Simulation summary

Task: estimate the revTPSS result for La6Al2NO (Fm-3m) (remark: doubtful).
Answer: density of states N(E) averaged over approximately E<sub>F</sub> ± 0.2 eV 0.450 states/eV per atom

Q: What does TPSS give for rhombohedral Pt<sub>3</sub>Sc<sub>2</sub>Mg<sub>2</sub> (No. 166) (biaxially strained by +1.5% in the (0001) plane)?
A: The density of states N(E) averaged over approximately E<sub>F</sub> ± 0.2 eV is 0.559 states/eV per atom.

Q: What does LAK give for tetragonal Au<sub>6</sub>MnTi (No. 123)?
A: The density of states N(E) averaged over approximately E<sub>F</sub> ± 0.2 eV is 0.513 states/eV per atom, the spin polarisation in the vicinity of the Fermi level is 1.32 % and the maximum spin magnetic moment on a single atom is 4.354 μB.

Q: What does r²SCAN give for hexagonal RuZrSi (No. 189) (uniaxial [11-20] strain of +3%)?
A: The density of states N(E) averaged over approximately E<sub>F</sub> ± 0.2 eV is 0.449 states/eV per atom, the strain energy is 11.20 meV atom⁻¹ and the uniaxial tensile stress (negative in compression) is 7.488 GPa.

Q: What does r²SCAN give for rhombohedral CrMo<sub>2</sub>Zr<sub>2</sub>C<sub>5</sub> (No. 160) (uniaxial [0001] strain of +2%)?
A: The density of states N(E) averaged over approximately E<sub>F</sub> ± 0.2 eV is 0.254 states/eV per atom, the spin polarisation in the vicinity of the Fermi level is 11.72 %, the maximum spin magnetic moment on a single atom is 2.268 μB, the strain energy is 5.207 meV atom⁻¹ and the uniaxial tensile stress (negative in compression) is 7.516 GPa.

Task: estimate the GGA-PBEsol result for tetragonal Ru<sub>2</sub>YGeSi (No. 107).
Answer: density of states N(E) averaged over approximately E<sub>F</sub> ± 0.2 eV 0.543 states/eV per atom

Task: estimate the r²SCAN result for orthorhombic ZnPt<sub>3</sub>La<sub>4</sub> (No. 25).
Answer: density of states N(E) averaged over approximately E<sub>F</sub> ± 0.2 eV 0.793 states/eV per atom

Task: estimate the DFT-LDA result for cubic In (No. 205).
Answer: density of states N(E) averaged over approximately E<sub>F</sub> ± 0.2 eV 0.432 states/eV per atom

Task: estimate the GGA-PBEsol result for cubic Mn (No. 223).
Answer: density of states N(E) averaged over approximately E<sub>F</sub> ± 0.2 eV 1.688 states/eV per atom

Task: estimate the GGA-PBEsol result for rhombohedral Cu<sub>2</sub>Ru<sub>3</sub> (No. 166).
Answer: density of states N(E) averaged over approximately E<sub>F</sub> ± 0.2 eV 1.190 states/eV per atom, Hill-averaged shear modulus G<sub>H</sub> 107.7 GPa, isotropic Young's modulus in the Voigt–Reuss–Hill (VRH) scheme 282.4 GPa, elastic constant C<sub>11</sub> 447.1 GPa, elastic constant C<sub>12</sub> 209.3 GPa and elastic constant C<sub>13</sub> 133.6 GPa

Task: estimate the GGA-PBEsol result for CaIrO3 (P6322) (+1.5% biaxial strain in the (0001) plane, other dimensions held).
Answer: density of states N(E) averaged over approximately E<sub>F</sub> ± 0.2 eV 0.563 states/eV per atom, strain energy 3.887 meV atom⁻¹ and ⟨σ<sub>∥</sub>⟩ (tension positive) 3.120 GPa

Q: What does TM give for B11 TiAu (P4/nmm) (+3% biaxial strain in the (110) plane, other dimensions held)?
A: The density of states N(E) averaged over approximately E<sub>F</sub> ± 0.2 eV is 0.553 states/eV per atom, the average band velocity magnitude at E<sub>F</sub> is 3.859 10⁵ m/s, the strain energy is 31.54 meV atom⁻¹ and the ⟨σ<sub>∥</sub>⟩ (tension positive) is 10.00 GPa.

Q: What does LAK give for Ni2CuAl (P2/m)?
A: The density of states N(E) averaged over approximately E<sub>F</sub> ± 0.2 eV is 0.687 states/eV per atom.

Q: What does GGA-PBEsol give for Fe4CoAl2 (R-3m) (at 2 GPa) (remark: doubtful: the average over energy may be far from the value at the Fermi level itself, and can even change the other way)?
A: The density of states N(E) averaged over approximately E<sub>F</sub> ± 0.2 eV is 0.865 states/eV per atom.

Task: estimate the DFT-LDA result for trigonal Zr<sub>2</sub>C (No. 164).
Answer: density of states N(E) averaged over approximately E<sub>F</sub> ± 0.2 eV 0.737 states/eV per atom and average band velocity magnitude at E<sub>F</sub> 2.865 10⁵ m/s

Task: estimate the r²SCAN result for tetragonal Sn<sub>3</sub>AuBa (No. 107).
Answer: density of states N(E) averaged over approximately E<sub>F</sub> ± 0.2 eV 0.243 states/eV per atom